Calculations on V2IrRh (Cmmm, #65) with v2-sregTM yield a DOS within ~0.2 eV of E_F of 0.609 states/eV per atom. Calculations on TaNbCo3Ni3 (Amm2, #38) with LDA (VWN) yield a DOS within ~0.2 eV of E_F of 0.830 states/eV per atom and a maximum local spin moment of 0.000 Bohr magnetons. Calculations on Au5Sn (R32, #155) with DFT (PBEsol) yield a DOS within ~0.2 eV of E_F of 0.273 states/eV per atom. Calculations on Co4PtNi3 (C2/m) (-2.25% biaxial strain in the (100) plane, other dimensions held) with DFT (PBEsol) yield a DOS within ~0.2 eV of E_F of 1.071 states/eV per atom, a spin polarization P close to the Fermi level of -68.25 %, a maximum local spin moment of 1.787 Bohr magnetons and a mean in-plane stress (negative in compression) of -15.41 GPa. With DFT (PBEsol), we obtain for V3W5 (Im-3m) a DOS within ~0.2 eV of E_F of 0.546 states/eV per atom, a G_VRH of 116.6 GPa, a Young's modulus (Voigt–Reuss–Hill average) of 307.4 GPa, an elastic tensor component C11 of 469.0 GPa, an elastic tensor component C12 of 186.7 GPa and an elastic tensor component C44 of 102.7 GPa. With MS2, we obtain for InGeP (P6_3mc, #186) a DOS within ~0.2 eV of E_F of 0.383 states/eV per atom. Calculations on CrV2MoO6 (R3) (-1.6% biaxial strain in the (0001) plane) with r2SCAN meta-GGA (remark: doubtful) yield a DOS within ~0.2 eV of E_F of 0.642 states/eV per atom, a spin polarization P close to the Fermi level of -19.08 % and a maximum local spin moment of 2.604 Bohr magnetons. With r2SCAN meta-GGA, we obtain for yttrium orthoferrite (Imma, #74) a DOS within ~0.2 eV of E_F of 0.125 states/eV per atom, a spin polarization P close to the Fermi level of -37.40 %, a maximum local spin moment of 4.141 Bohr magnetons and an energy relative to the R-3c phase of -12.94 meV/atom. Calculations on Zr2TiNbSi4 (Pm, #6) with LAK yield a DOS within ~0.2 eV of E_F of 0.410 states/eV per atom. With r2SCAN meta-GGA, we obtain for Sc4NiZnAlGa (R3m) a DOS within ~0.2 eV of E_F of 0.545 states/eV per atom. Calculations on TiNbPb2As2 (P4mm, #99) with r2SCAN meta-GGA yield a DOS within ~0.2 eV of E_F of 0.395 states/eV per atom. With DFT (PBEsol), we obtain for Ta6FeP2 (P-62m, #189) (applied [1-100]–[11-20] shear of +2.25%) a DOS within ~0.2 eV of E_F of 0.698 states/eV per atom, an E_strained − E_unstrained of 2.592 meV/atom and a σ_shear of 2.380 GPa.